Simulation summary

| formula | symmetry | case | method | remark | highest zone-center phonon [cm⁻¹] |
|---|---|---|---|---|---|
| Tl2ZnSnSe4 | I-42m | - | r2SCAN | without LO-TO splitting | 249 |
| Cd3Zn3S2Te4 | Pm | - | PET-OMat-S+D3(BJ) (machine-learned potential) | without LO-TO splitting | 291 |
| Fe4CoPd2Ni | I4/mmm | - | SevenNet-l3i5 (machine-learned potential) | without LO-TO splitting | 229 |
| Si6H16O4P2 | P-1 | - | rVV10 | without LO-TO splitting | 3149 |
| SbPOCl8 | Pnma | under 0.5 GPa pressure | HSE06+D3(BJ) | without LO-TO splitting | 1175 |
| Nb3Ni4 | I4/mmm | - | MACE-MPA-0 (machine-learned potential) | without LO-TO splitting | 204 |
| Cd2HgS2Se | Imm2 | - | vdW-DF | without LO-TO splitting | 257 |
| K2SiS3 | C2/m | - | PBEsol | without LO-TO splitting | 578 |
| Ni7Pt2 | P-62m | - | PBEsol | without LO-TO splitting | 288 |
| Fe3CoNi4 | P4/mmm | - | EAM (force field) | without LO-TO splitting | 306 |
| SmAgO3 | Pm-3m | - | PET-OMat-S (machine-learned potential) | without LO-TO splitting | 716 |
| C6H16Al2Cl4N2 | P-1 | under 1.5 GPa pressure | PET-OMAD-S+D3(BJ) (machine-learned potential) | without LO-TO splitting | 3064 |